Calculated properties

Crystal & Space group & Method & Longitudinal speed of sound in a polycrystal [km/s] & Transverse speed of sound in a polycrystal [km/s] & Elastic Debye temperature [K] \\
\hline
Al₂AgCuSe₄ & I4̄, #82 & r²SCAN & 4.486 & 2.219 & 260.6 \\
InNiRhZr & F4̄3m, #216 & MACE-MPA-0 (machine-learned potential) & 4.407 & 1.826 & 240.0 \\